{"formula": "amorphous SiO2 with a surface OH density of 4.1 nm⁻²", "case": "etch step (*O)2Si(OH)2 + H2O(g) → (*O)Si(OH)3 + *OH (H2O breaking the Si-O back bond; once the site has reacted with 1 H2O), Si site, reactant r(Si-O) = 1.62, 1.63, 1.63, 1.64 Å, rupture of the 1.63 Å bond, A_cell = 1.45 nm²", "xc": "HSE06-D3(BJ)//r²SCAN+rVV10", "remark": "one patch of a glass that a learned potential made; one site of one small amorphous model; the surface is metastable, as it has a lower form", "theoretical gap of the thin slab with its surface states (before the step) [eV]": 7.13, "highest occupied level of the slab (before the step, relative to vacuum) [eV]": -8.86, "lowest unoccupied level of the slab (before the step, relative to vacuum) [eV]": -1.73, "theoretical gap of the thin slab with its surface states (at the transition state) [eV]": 6.89, "theoretical gap of the thin slab with its surface states (with the products adsorbed) [eV]": 7.25}
{"formula": "otherwise chlorine-covered, 2×1-reconstructed (001) surface of silicon", "case": "reaction Si3H8(g) → SiH(SiH3)2* + H* (dissociative adsorption) at the two atoms of one dimer (bare Si and bare Si), cell area 2.36 nm²", "xc": "HSE06-D3(BJ)//r²SCAN+rVV10", "remark": "its k-points omit Γ, so the gap may be too wide", "theoretical gap of the thin slab with its surface states (before the step) [eV]": 1.56, "highest occupied level of the slab (before the step, relative to vacuum) [eV]": -6.31, "lowest unoccupied level of the slab (before the step, relative to vacuum) [eV]": -4.75, "theoretical gap of the thin slab with its surface states (at the transition state) [eV]": 1.73, "theoretical gap of the thin slab with its surface states (with the products adsorbed) [eV]": 2.29}
{"formula": "β-Si3N4(0001) with OH and NH coverages of 6.0 and 6.0 nm⁻²", "case": "etch step (*N)2(*NH)SiF + HF(g) + NH3(g) → (*N)(*NH)SiF2 + *NH + NH3(g) (HF breaking the Si-N back bond (to *N), with NH3 as the proton's relay), cell area 1.50 nm²", "xc": "HSE06-D3(BJ)//r²SCAN+rVV10", "remark": "one edge is a state of the slab's back; the surface is metastable, as it has a lower form", "theoretical gap of the thin slab with its surface states (before the step) [eV]": 4.99, "highest occupied level of the slab (before the step, relative to vacuum) [eV]": -7.22, "lowest unoccupied level of the slab (before the step, relative to vacuum) [eV]": -2.22, "theoretical gap of the thin slab with its surface states (after the step, with any gaseous product gone) [eV]": 5.02, "highest occupied level of the slab (after the step, with any gaseous product gone, relative to vacuum) [eV]": -7.22, "lowest unoccupied level of the slab (after the step, with any gaseous product gone, relative to vacuum) [eV]": -2.20}